DFT results

| Formula | Symmetry | Case | Theory | Remark | Result |
|---|---|---|---|---|---|
| KCuS | P63/mmc | neutral Cu interstitial, 24-atom cell, from the pure elements | r²SCAN+D3(BJ) | - | formation energy 3.10 eV |
| BaAsF | C2/m | (010) face, t_film = 8.9 Å | vdW-DF3-opt1 | doubtful: it includes the strain energy of another functional's geometry | surface energy 0.45 J/m2 |
| MnAu5In | P4/mmm | Ga substituting for In, 1 in 4 | HSE06 | - | density of states within about 0.4 eV of the Fermi level 0.289 states/eV per atom; spin polarisation near the Fermi level -10.52 %; net spin moment of the cell 19.27 μB; largest spin moment on one atom 4.635 μB |
| TeP2O6Cl2 | P-3 | - | r²SCAN+D3(BJ) | doubtful: two programs disagree under rev-vdW-DF2 | hole mass (harmonic mean over directions) 3.555 m_e |
| Ca2C3 | Pnnm | - | PET-MAD-S 1.6 (machine-learned potential) | - | formation energy -0.30 eV/atom |
| Cs2NpBr6 | Fm-3m | (111) face, t_film = 6.3 Å | r²SCAN | - | largest spin moment on one atom 3.181 μB |
| WCl2Br2 | Immm | neutral Br vacancy (site 1 of 2), 30-atom cell | B3LYP | - | calculated gap between filled and empty levels 0.000 eV |
| Fe4Co3Pd | I4/mmm | (100) face, t_film = 5.8 Å | PBEsol | - | surface energy 2.52 J/m2 |